Calculated properties

formula  space group  case  functional  remark  result
wurtzite ZnO  P63mc  As on O's site, charge -1, no free-carrier scattering, 1e20 defects/cm³  r2SCAN + T-matrix and Boltzmann transport  this method missed its lab check on dopants that give free carriers; the longest shear waves are probably too slow  mode-averaged phonon scattering rate at 0.5 THz due solely to defect-induced mass disorder 0.010 ns⁻¹; mode-averaged phonon scattering rate at 1 THz due solely to defect-induced mass disorder 0.16 ns⁻¹
clean copper (111) versus OH-terminated amorphous SiO₂ (4.1 OH/nm²)  -  initial uptake of (cyclopentadienyl)tris(dimethylamido)hafnium after the inhibitor 3-hexyne (100 Pa; a layer with a one-molecule gap in each cell wherever it stays), at 10 Pa precursor  transition-state theory on r2SCAN+rVV10 (no better than guessing on published processes)  this method missed its lab check on sticking probabilities; first steps on ideal surfaces, not a film's selectivity; one patch of a glass that a learned potential made; the slab has a lower form; this approach missed its lab check on selectivity; uptake on Cu(111) is rough  log10 of the uptake selectivity for Cu(111) over SiO₂ (ratio of rates) at 250 °C -6.6; log10 of the uptake selectivity for Cu(111) over SiO₂ (ratio of rates) at 350 °C -6.6
gaseous TeCl(NH2)  -  name: amidochlorotellurium  ωB97M-V//ωB97X-D3(BJ)  -  energy change on structural relaxation of the cation after vertical ionization -0.21 eV; negative-ion energy change on relaxing from the neutral's geometry -1.30 eV
amorphous HfO₂ film surface with an areal OH density of 6.7/nm²  -  reaction O-H* + Hf(MeCp)2Me(OMe) → O-Hf(MeCp)2Me* + MeOH (Hf(MeCp)2Me(OMe) = methoxo(methyl)bis(methylcyclopentadienyl)hafnium) at a full inhibitor layer of aniline (bound by aniline + OH* → C6H6N* + H2O; 4.2 per nm²), A = 1.19 nm², P = 10 Pa  transition-state theory on rev-vdW-DF2//r2SCAN+rVV10  not checked against measurements; a surface atom is drawn up, over an unknown barrier; from a constrained structure, not a true saddle; one patch of a glass that a learned potential made; the final products' energy is unknown; with estimated vibrations  log10 of the net turnover frequency in s⁻¹ at 150 °C, neglecting competing reactions -39.3; log10 of the net turnover frequency in s⁻¹ at 250 °C, neglecting competing reactions -32.6; log10 of the net turnover frequency in s⁻¹ at 350 °C, neglecting competing reactions -28.0
CCHCHCHC(C)CHC* → CCHC(C)CHCHCC* + H* on Ru(0001) precovered with 3.9 CO/nm²  -  simulation cell of 1.02 nm² in the surface plane  harmonic transition-state theory on r2SCAN+rVV10//rev-vdW-DF2  the same calculation in rev-vdW-DF2 missed its lab check on clean surfaces' barriers; the barrier may be too high, as the path starts above the reactants' lowest state  base-10 logarithm of the forward reaction rate constant in s⁻¹ at 200 °C -1.9; base-10 logarithm of the forward reaction rate constant in s⁻¹ at 300 °C 0.9; base-10 logarithm of the forward reaction rate constant in s⁻¹ at 400 °C 2.8; log10 of the reverse rate constant in s⁻¹ at 300 °C, per site at unit coverages 3.5
amorphous In-Ga-Zn oxide (In:Ga:Zn = 2:1:2)  -  O atom (neighbours Ga at 1.85 Å (which has 3 O), Zn at 2.13 Å (5 O), Zn at 2.14 Å (5 O), In at 2.26 Å (5 O); 2.87 Å from the defect) at an O vacancy (charge +1; the missing O was bonded to 2 In, 1 Ga and 1 Zn; nearest metals Ga at 1.8 Å, Zn at 1.9 Å, In at 2.7 Å, In at 2.7 Å and Zn at 3.3 Å)  LAK on r2SCAN geometries  not checked against measurements; a learned potential made the glass; this form is never the stable one in HSE06  ¹⁷O a_iso -32.0 MHz; ¹⁷O hyperfine tensor eigenvalue closest to zero -22.8 MHz; ¹⁷O hyperfine tensor eigenvalue of second-largest magnitude -23.5 MHz; ¹⁷O hyperfine principal value (largest in magnitude) -49.6 MHz
wurtzite AlN with Mg on 12.5% of the cation sites and Zr on 12.5% of the cation sites, with the dopants confined to every second basal plane  -  stress-free, Al36Mg6Zr6N48 cell  LDA  -  longitudinal wave velocity along the c axis at constant electric displacement 9.19 km/s
reaction of adsorbed Mo(NH₂)F₄ to form adsorbed Mo(HF)(NH)F₃ at the molybdenum/nitrogen-terminated (001) face of beta-phase Mo₂N  -  -  RPBE//rev-vdW-DF2  this method puts whole depositions too far uphill  ΔE_rxn (species adsorbed separately) 1.08 eV